Calculated properties

Q: What does r²SCAN+rVV10 give for Pd (001) bonded to PtCoO₂ (112̄0)?
A: The work of separation W_sep is 2.51 J/m^2, the interfacial work of adhesion (bounded above by 2γ of the metal) is 2.51 J/m^2, the Young's contact angle is 79 deg and the film–substrate separation is 1.95 Å.

Q: What does r²SCAN+rVV10 give for AlGa₃N₄ (010) [wurtzite (11-20)] on BaO₂ (001)?
A: The work of separation W_sep is 1.49 J/m^2, the shortest nearest-neighbour distance across the interface is 1.89 Å and the dipole potential step across the interface is 2.38 eV.

Q: What does r²SCAN+rVV10 give for GeS (100) on TiS₂ (0001)?
A: The work of separation W_sep is 0.36 J/m^2, the shortest nearest-neighbour distance across the interface is 3.14 Å and the dipole potential step across the interface is -0.98 eV.

Q: What does r²SCAN+rVV10 give for RbBr (100) on CaMoO₄ (001)?
A: The work of separation W_sep is 0.26 J/m^2, the shortest nearest-neighbour distance across the interface is 2.87 Å and the dipole potential step across the interface is -0.97 eV.

Task: estimate the r²SCAN+rVV10 result for Pnma Co2Si(001) on Fm-3m HoS(100).
Answer: work of separation W_sep 2.24 J/m^2, shortest nearest-neighbour distance across the interface 2.33 Å and junction contact potential 2.42 eV

Task: estimate the r²SCAN+rVV10 result for TaS₂ (0001) on ZrSe₂ (0001) (remark: this method failed a lab check: work of separation).
Answer: work of separation W_sep 0.30 J/m^2

Q: What does r²SCAN+rVV10 give for SrCaSi (001) on HfS₂ (0001)?
A: The work of separation W_sep is 0.95 J/m^2, the shortest nearest-neighbour distance across the interface is 2.87 Å and the dipole potential step across the interface is -2.67 eV.

Task: estimate the r²SCAN+rVV10 result for Al (001) bonded to PdCoO₂ (011̄2) (remark: this method failed its lab check).
Answer: work of separation W_sep 2.67 J/m^2, interfacial work of adhesion (bounded above by 2γ of the metal) 2.39 J/m^2 and Young's contact angle 0 deg

Task: estimate the r²SCAN+rVV10 result for LaBi (100) on Si₂CN₄ (100) (remark: this method failed a lab check: work of separation).
Answer: work of separation W_sep 1.00 J/m^2

Q: What does r²SCAN+rVV10 give for RuAl (110) bonded to Sr-terminated SrHfO₃ (010) (remark: this method failed a lab check: a work of adhesion's change between two substrates)?
A: The work of separation W_sep is 1.00 J/m^2, the interfacial work of adhesion (bounded above by 2γ of the metal) is 1.00 J/m^2 and the Young's contact angle is 129 deg.

Task: estimate the r²SCAN+rVV10 result for Im-3m Cr(100) on Pmmn Cu3Al(001).
Answer: work of separation W_sep 2.81 J/m^2, shortest nearest-neighbour distance across the interface 2.37 Å and junction contact potential -1.01 eV

Task: estimate the r²SCAN+rVV10 result for Pmn21 WTe2(001) on Pmmn Ag3Sn(100).
Answer: work of separation W_sep 0.56 J/m^2, shortest nearest-neighbour distance across the interface 2.86 Å and junction contact potential -0.02 eV

Q: What does r²SCAN+rVV10 give for Sb (0001) bonded to LiCl (001) (remark: this method failed a lab check: a work of adhesion's change between two substrates)?
A: The work of separation W_sep is 0.23 J/m^2, the interfacial work of adhesion (bounded above by 2γ of the metal) is 0.23 J/m^2 and the Young's contact angle is 104 deg.

Q: What does r²SCAN+rVV10 give for RbLaSe₂ (101̄4) on BeO (112̄0)?
A: The work of separation W_sep is 0.43 J/m^2, the shortest nearest-neighbour distance across the interface is 2.48 Å and the dipole potential step across the interface is -0.32 eV.

Q: What does r²SCAN+rVV10 give for ZrW₂ (111) on FePt (101)?
A: The work of separation W_sep is 5.03 J/m^2, the shortest nearest-neighbour distance across the interface is 2.70 Å and the junction contact potential is 0.26 eV.

Task: estimate the r²SCAN+rVV10 result for Li (110) bonded to corundum-structured Al₂O₃ (112̄0) (remark: this method failed its lab check).
Answer: work of separation W_sep 1.37 J/m^2, interfacial work of adhesion (bounded above by 2γ of the metal) 1.10 J/m^2 and Young's contact angle 0 deg

Task: estimate the r²SCAN+rVV10 result for Fm-3m Rh(111) on Fm-3m Mg2Si(111) (remark: this method failed a lab check: work of separation).
Answer: work of separation W_sep 2.74 J/m^2

Q: What does r²SCAN+rVV10 give for P-3m1 Sb2Te(0001) on Fdd2 Y3Ge5(010)?
A: The work of separation W_sep is 0.82 J/m^2, the shortest nearest-neighbour distance across the interface is 2.65 Å and the junction contact potential is 0.72 eV.

Task: estimate the r²SCAN+rVV10 result for LuRh₂ (100) on ZrSi₂ (010).
Answer: work of separation W_sep 4.82 J/m^2, shortest nearest-neighbour distance across the interface 2.32 Å and junction contact potential -1.01 eV

Q: What does r²SCAN+rVV10 give for V₂B₃ (010) on HfN (100)?
A: The work of separation W_sep is 2.78 J/m^2, the shortest nearest-neighbour distance across the interface is 2.20 Å and the junction contact potential is 1.95 eV.

Q: What does r²SCAN+rVV10 give for Cm AlGa3N4(010) [wurtzite (11-20)] on Pna21 MgGeN2(010)?
A: The work of separation W_sep is 4.19 J/m^2, the shortest nearest-neighbour distance across the interface is 1.89 Å and the dipole potential step across the interface is 0.63 eV.

Task: estimate the r²SCAN+rVV10 result for V₃B₄ (001) on TaC (100).
Answer: work of separation W_sep 3.56 J/m^2, shortest nearest-neighbour distance across the interface 1.66 Å and junction contact potential 0.55 eV

Q: What does r²SCAN+rVV10 give for CoSn₂ (101) on Cu₂HgSiSe₄ (010) (remark: this method failed a lab check: work of separation)?
A: The work of separation W_sep is 0.68 J/m^2.

Q: What does r²SCAN+rVV10 give for cubic BN (110) on Bi₄Te₃ (101̄1)?
A: The work of separation W_sep is 0.35 J/m^2, the shortest nearest-neighbour distance across the interface is 2.41 Å and the dipole potential step across the interface is 0.39 eV.

Q: What does r²SCAN+rVV10 give for LaCd (111) on Ti₅Si₄ (001)?
A: The work of separation W_sep is 2.48 J/m^2, the shortest nearest-neighbour distance across the interface is 2.58 Å and the junction contact potential is -1.91 eV.

Task: estimate the r²SCAN+rVV10 result for YScO₃ (001) on InSb (110).
Answer: work of separation W_sep 0.64 J/m^2, shortest nearest-neighbour distance across the interface 2.19 Å and dipole potential step across the interface -0.84 eV

Q: What does r²SCAN+rVV10 give for P-6m2 WN(0001) on Pnnm Pd2B(101)?
A: The work of separation W_sep is 5.24 J/m^2, the shortest nearest-neighbour distance across the interface is 2.25 Å and the junction contact potential is 0.04 eV.

Task: estimate the r²SCAN+rVV10 result for Mo (110) bonded to Al₂SiO₅ (101) (remark: this method failed a lab check: a work of adhesion's change between two substrates).
Answer: work of separation W_sep 1.20 J/m^2, interfacial work of adhesion (bounded above by 2γ of the metal) 1.20 J/m^2 and Young's contact angle 130 deg

Task: estimate the r²SCAN+rVV10 result for cubic HfO₂ (110) on RbI (100).
Answer: work of separation W_sep 0.64 J/m^2, shortest nearest-neighbour distance across the interface 2.86 Å and dipole potential step across the interface 0.27 eV

Task: estimate the r²SCAN+rVV10 result for Ni (111) bonded to NbSi₂ (112̄1) (remark: this method failed its lab check).
Answer: work of separation W_sep 4.30 J/m^2, interfacial work of adhesion (bounded above by 2γ of the metal) 4.30 J/m^2 and Young's contact angle 42 deg

Task: estimate the r²SCAN+rVV10 result for Pnma YCuS2(100) on P4bm Ba2TiSi2O8(110).
Answer: work of separation W_sep 0.99 J/m^2, shortest nearest-neighbour distance across the interface 2.16 Å and dipole potential step across the interface 1.56 eV

Q: What does r²SCAN+rVV10 give for Fm-3m PrH2(111) on P-6m2 TaN(11-20)?
A: The work of separation W_sep is 2.15 J/m^2, the shortest nearest-neighbour distance across the interface is 1.96 Å and the junction contact potential is -1.74 eV.